WC predicts that Mg3F2Br4(100) in No. 139 (d_slab = 11.6 Å) has an ionization potential of 7.1 eV.
PBE predicts that delafossite PdCoO2(11-20) (d_slab = 8.6 Å) has a surface energy of 1.4 J/m2.